Simulation summary

According to DFT-PBE, GeSi2O6 (space group C222) has a longest distance from Ge to its first shell of neighbours of 1.744 Å. At the SevenNet-l3i5 (machine-learned potential) level, Au$_{2}$N$_{3}$I (space group R$\bar{3}$m) (remark: doubtful: it relaxed to a cell whose proportions differ from the given one's by over 8%) shows a lowest optical phonon at the zone centre (negative if imaginary) of -68.60 cm⁻¹.